Calculated properties

When O1 V54 (P4/mmm, no. 123) (spin-unpolarized) is calculated with DFT (r2SCAN), the calculated band gap is 0.00 eV. When Ca2Mg2NiAs3 (P63/mmc) is calculated with DFT (r2SCAN) (remark: the magnetic order is undecided), the net moment is 0.06 μB per atom. We ran r²SCAN+rVV10 on La1 Na3 O3 (Pm-3m, no. 221) and found that its energy of formation is -2.23 eV per atom. When spinel CoMn<sub>2</sub>O<sub>4</sub> is calculated with r²SCAN+U+rVV10, the shear modulus is 59 GPa and the Young's modulus is 157 GPa. We ran hybrid DFT (HSE06) on N6 Sr1 (P2<sub>1</sub>/m, no. 11) and found that its calculated least direct gap is 5.20 eV and its calculated band gap with spin-orbit coupling is 5.20 eV. When Hf3 N8 Sc5(01-12) surface (R-3m, no. 166) is calculated with DFT (r2SCAN), the surface energy is 1.56 J/m². We ran the study of a defect (r²SCAN, against HSE06's band edges, with one trapped carrier's self-interaction removed) on the Y<sub>Ti</sub> defect in orthorhombic CaTiO<sub>3</sub> and found that its defect's formation energy in mid-gap, under the growth that favours it is 1.43 eV and its defect's formation energy in mid-gap on its cheapest site, under the growth that favours it is 1.43 eV. When interstitial Co in MgHg2CdS4 (I-42m) is calculated with the study of a defect (r²SCAN+rVV10, against HSE06's band edges), the defect's formation energy in mid-gap, under the growth that favours it is 0.92 eV and the interstitial's formation energy in mid-gap, from its element is 0.26 eV.